Relaxed structures from a DFT study of the gas-phase protolysis AlH(CH3)2 + (CH3)2NNH2 → AlH(CH3N(CH3)NH)(CH3) + CH4

They can include metastable forms and fragments. Learned potentials proposed many of the starting structures.

A free molecule (1 Al, 3 C, 11 H and 2 N atoms, singlet), relaxed in ωB97X-D3(BJ):
17
pbc="F F F"
Al -0.603 -0.577 -1.147
C -2.473 -0.027 -1.063
H -2.605 0.952 -0.573
H -3.093 -0.764 -0.524
H -2.9 0.061 -2.077
C 0.281 0.976 1.373
H 0.069 0.422 2.301
H -0.605 1.552 1.081
H 1.12 1.675 1.54
N 0.607 0.034 0.302
C 1.784 -0.776 0.612
H 2.679 -0.134 0.712
H 1.625 -1.318 1.556
H 1.947 -1.505 -0.194
N 0.695 0.718 -0.998
H 1.662 0.758 -1.295
H -0.191 -2.048 -1.607

The reactants' complex (1 Al, 4 C, 15 H and 2 N atoms, singlet), relaxed in ωB97X-D3(BJ):
22
pbc="F F F"
Al -0.462 -0.298 -1.078
C -0.59 1.554 -1.765
H -1.096 1.54 -2.747
H 0.377 2.062 -1.938
H -1.197 2.213 -1.119
C -2.116 -1.079 -0.336
H -2.553 -0.469 0.477
H -1.989 -2.104 0.052
H -2.892 -1.138 -1.121
H 0.515 -1.289 -1.906
C 0.324 0.929 1.484
H 0.222 1.887 0.958
H -0.662 0.633 1.868
H 1.042 1.035 2.312
N 0.786 -0.096 0.536
C 0.952 -1.389 1.221
H -0.015 -1.691 1.641
H 1.711 -1.3 2.015
H 1.269 -2.142 0.487
N 2.101 0.308 0.064
H 2.322 -0.355 -0.681
H 1.951 1.189 -0.424
